First-principles data

With r2SCAN+rVV10, we obtain for one Ne atom in amorphous SiBCN with 8% H (modelled as Si28B24N54C8H10) (at one cell's bottleneck, in a ring of 4 Si, 3 B and 7 N atoms, centred 1.85 Å from the nearest atom of the undisturbed glass, closest contact Ne to N 2.25 Å, at the transition state) (remark: the glass is a bond-switching model) an atoms-in-molecules (AIM) charge on neon of -0.06 e, a largest single-atom displacement of the glass network of 0.51 Å and a glass-network distortion energy ΔE_dist of 0.47 eV. Calculations on one Ne atom in compacted amorphous SiO2 (at one cell's lowest site, centred 3.02 Å from the nearest atom of the undisturbed glass, closest contacts Ne to O 3.03 Å and Ne to O 3.03 Å, at rest) with r2SCAN+rVV10 (remark: the glass is a bond-switching model) yield an atoms-in-molecules (AIM) charge on neon of -0.02 e, a largest single-atom displacement of the glass network of 0.01 Å and a glass-network distortion energy ΔE_dist of 0.00 eV.